Formula	Theory	Result
rock salt YbTe	r2SCAN+D3	elastic constant C33 121 GPa; elastic constant C44 22.4 GPa; elastic constant C66 22.4 GPa
yellow-phase CsSnI₃	r2SCAN+D4	formation energy -1.06 eV per atom